Task: estimate the PBEsol result for HfMoTa<sub>2</sub>Si<sub>4</sub> (Pmmm, no. 47).
Answer: E<sub>f</sub> -0.3 eV/atom

Q: What does r2SCAN+rVV10 give for NbSn<sub>3</sub>S<sub>2</sub>Se<sub>6</sub> (P3m1, no. 156)?
A: The E<sub>f</sub> is -0.6 eV/atom.

Task: estimate the r2SCAN result for InSbF<sub>6</sub> (C2/m, no. 12).
Answer: E<sub>f</sub> -2.6 eV/atom

Q: What does PBEsol give for Sc<sub>8</sub>FeCu<sub>2</sub> (C2/m, no. 12)?
A: The E<sub>f</sub> is -0.2 eV/atom.

Q: What does PET-OMAD-S (machine-learned potential) give for B<sub>4</sub>N<sub>3</sub>As (Amm2, no. 38)?
A: The E<sub>f</sub> is -0.4 eV/atom.

Q: What does LDA give for zinc blende TaN?
A: The E<sub>f</sub> is -1.1 eV/atom.
Experiment gives TaN (hexagonal) a formation enthalpy of -251 kJ/mol (298 K).

Task: estimate the HSE06 result for Mg<sub>2</sub>Co<sub>3</sub>Ga (R-3m, no. 166) (remark: doubtful).
Answer: E<sub>f</sub> -0.3 eV/atom

Q: What does r2SCAN give for V<sub>2</sub>Ni<sub>12</sub>Si<sub>7</sub> (P-3, no. 147)?
A: The E<sub>f</sub> is -0.5 eV/atom.

Task: estimate the SevenNet-0 (machine-learned potential) result for VMo<sub>6</sub>Cr (Cmmm, no. 65).
Answer: E<sub>f</sub> 0.0 eV/atom

Q: What does PBEsol give for HfZrTi<sub>2</sub>As<sub>2</sub> (Cmmm, no. 65)?
A: The E<sub>f</sub> is -1.0 eV/atom.

Task: estimate the SevenNet-l3i5 (machine-learned potential) result for MnFe5Al4 (P4/mmm).
Answer: E<sub>f</sub> -0.3 eV/atom

Task: estimate the PBEsol result for MgIn<sub>2</sub>S<sub>4</sub> (R-3m, no. 166) (remark: doubtful: it includes the strain energy of another functional's geometry).
Answer: E<sub>f</sub> -0.8 eV/atom

Task: estimate the PBEsol result for Ru3Zn2Sn (P-3m1).
Answer: E<sub>f</sub> 0.0 eV/atom

Task: estimate the LDA result for ScHfNi4Si2 (Amm2) (remark: doubtful: it includes the strain energy of another functional's geometry).
Answer: E<sub>f</sub> -0.8 eV/atom

Q: What does mBEEF give for Ag<sub>3</sub>SnTe<sub>4</sub> (Pmn2<sub>1</sub>, no. 31) (remark: doubtful: it includes the strain energy of another functional's geometry)?
A: The E<sub>f</sub> is -0.2 eV/atom.

Q: What does PBEsol give for HfCuSiAs (P4/nmm)?
A: The E<sub>f</sub> is -0.6 eV/atom.